First-principles data

Formula; System; Functional; Shortest bond length C-Ta [Å]; Longest bond length C-Ta [Å]
clean (100) surface of TaC; "surface C atom (bonded to 6 Ta; 2.2 Å below the surface's top heavy atom; one of 13 alike)"; r2SCAN+rVV10; 2.07; 2.25